| Compound | Case | Theory | Remark | Mo-C distance in the transition state (breaking bond) [Å] | Magnitude of the transition state's imaginary frequency (rigid slab) [cm-1] | Net Bader charge on the adsorbate in the transition state [e] | Zero-point correction to the forward barrier [eV] |
|---|---|---|---|---|---|---|---|
| Mo(CO)₆* → Mo(CO)₅* + CO* on Mo(110) precovered with 11.4 O atoms/nm² | supercell area of 1.75 nm² | rev-vdW-DF2 | the layer has a lower arrangement that the search missed; the layer rearranges into a higher form than its reference, and a lower one may exist | 3.00 | 52 | -1.43 | 0.00 |